DFT results

When SiGe (F-43m) with Mg replacing 3.12% of the Ge atoms (7.3×10²⁰ cm⁻³) (ordered alloy, periodic dopants in charge state q = 0, undoped lattice parameters from r2SCAN, w/o SOC) is calculated with LAK on r2SCAN geometries (remark: not checked against measurements; its carriers are neither clearly free nor bound; the valence band edge is ill-defined), the ΔE$_{VBM}$ (doped − undoped, lowest sublevel, minority spin) is -0.454 eV, the lowest E$_v$ sublevel spectral weight (minority spin) is 34 %, the dopant-induced shift ΔE of the second-lowest sublevel of the minority-spin valence-band edge is 0.405 eV and the spectral weight of the second-lowest-energy component of the split valence band maximum in the minority-spin channel is 63 %.
We ran r²SCAN on the V_O+H complex in a-InGeO with In:Ge = 5:1 (q = 0, H–In = 1.74 Å, nearest O at 2.45 Å from H) (remark: a learned potential made the glass) and found that its q$_{Bader}$(H) is -0.37 e.
We ran ωB97M-V/SMD//B3LYP-D4 on the first intermediate in the aqueous oxidation of the Si-Si bond of Si(OH)F-Si on an edge of a ten-atom cage cut from silicon and capped with H, as on a (100) face (a cluster model of silicon) by peracetic acid with HF (3 further explicit waters, etchant at 1 mol/L, its parts already together, multistep oxidation; at this point: adduct) and found that its Wiberg bond index of the Si–Si bond to the leaving group is 0.86, its IAO charge on the central Si atom is 1.17 e and its net atomic charge of the leaving Si from IAO population analysis is -0.03 e.
We ran ωB97M-V//r2SCAN+rVV10 on the reaction O-AlEt2* + O3 → O-AlEt(CH2CH2-OOOH)* (oxidant's insertion; following O-H* + AlEt3 → O-AlEt2* + C2H6; the grafted Al is bonded to one O and one OH of the surface) on α-cristobalite SiO$_2$(101) surface with a single-silanol density of 4.9 nm⁻² (1.63 nm² supercell) (remark: not checked against measurements; a structure isn't fully relaxed; an electron probably moves on adsorption; its electronic state is in doubt; the surface has already gained unpaired spins) and found that its E$_{ads}$ before reaction (negative = bound) is -1.28 eV.